Calculated properties

Si(100)(2×1) with 0.5 ML OH and 0.5 ML H paired on each dimer, with OH confined to one side of the row, surface Si atom (bonded to H and 2 Si, and to F of the adsorbate; 1.5 Å below the adsorbate-free surface's top heavy atom) beside reacted SF6 (split into F4S (with no bond to the surface) and 2 × F (on Si)), areal coverage of 0.85 per square nanometer by PBEsol ΔSCF on r2SCAN+rVV10 geometries (remark: its lab check passed, but had no case like this; other products may be lower) => silicon 2p3/2 ionisation energy referred to the adsorbate-free surface's vacuum level after calibration against a single measured line 104.93 eV, Si 2p3/2 core-level shift with respect to the substrate line 1.22 eV
dried non-crystalline SiO2 with strained, surface-exposed Si and free OH at an areal density of 1.4 nm⁻², surface Si atom (bonded to 4 O, and to N of the adsorbate; 1.5 Å below the adsorbate-free surface's top heavy atom) beside intact adsorbed N2H4, areal coverage of 0.69 per square nanometer by HSE06 ΔSCF on r2SCAN+rVV10 geometries (remark: its lab check passed, but had no case like this; one small patch, and a learned potential made the glass; the surface is metastable, as it has a lower form) => silicon 2p3/2 ionisation energy referred to the adsorbate-free surface's vacuum level after calibration against a single measured line 109.37 eV, Si 2p3/2 core-level shift with respect to the substrate line 0.52 eV
clean NiSi(010) (Pnma setting, b the shortest axis), Si atom (bonded to 3 N, and to Ni of the surface) of intact adsorbed SiH(NMe2)3, areal coverage of 0.89 per square nanometer by PBEsol ΔSCF on r2SCAN+rVV10 geometries (remark: its lab check passed, but had no case like this; the thin slab distorts; the surface is metastable, as it has a lower form; at best metastable, as a reacted form is lower) => Si 2p3/2 binding energy (referenced to the Fermi level, calibrated to one measured line) 101.41 eV, Si 2p3/2 core-level shift with respect to the substrate line 1.64 eV
bare CoSi2(111) slab whose topmost trilayer is Si–Co–Si, surface Si atom (bonded to 3 Co, and to N of the adsorbate; 0.1 Å above the adsorbate-free surface's top heavy atom) beside reacted SiH2(NEt2)2 (split into C8H21N2Si (on Co and Si) and H (on Co)), areal coverage of 0.91 per square nanometer by r2SCAN ΔSCF on r2SCAN+rVV10 geometries (remark: its lab check passed, but had no case like this; other products may be lower) => Si 2p3/2 binding energy (referenced to the Fermi level, calibrated to one measured line) 99.51 eV, Si 2p3/2 core-level shift with respect to the substrate line 0.12 eV, initial-state Si 2p3/2 chemical shift referenced to the substrate signal 0.19 eV, final-state relaxation term in BE(Si 2p3/2) − BE(substrate Si 2p3/2) -0.07 eV
pristine Si0.5Ge0.5(100) with buckled dimers in a p(2×2) arrangement, surface Si atom (bonded to 2 Si and Ge, and to N of the adsorbate; 0.6 Å below the adsorbate-free surface's top heavy atom) beside intact adsorbed pyridine, areal coverage of 0.82 per square nanometer by r2SCAN ΔSCF on r2SCAN+rVV10 geometries (remark: one random arrangement of the alloy) => silicon 2p3/2 ionisation energy referred to the adsorbate-free surface's vacuum level after calibration against a single measured line 104.78 eV, Si 2p3/2 core-level shift with respect to the substrate line 0.57 eV, initial-state Si 2p3/2 chemical shift referenced to the substrate signal 0.38 eV, final-state relaxation term in BE(Si 2p3/2) − BE(substrate Si 2p3/2) 0.19 eV